MnRhGe (#189) was studied in DFT (r2SCAN), where its theoretical density equals 8.63 g/cm3, its cohesive energy Ec equals 4.71 eV atom⁻¹ and its D(EF) equals 0.27 per eV per atom.
Within HSEsol, Be₂BPS₆ (#5) is found to have a calculated energy gap of 2.97 eV.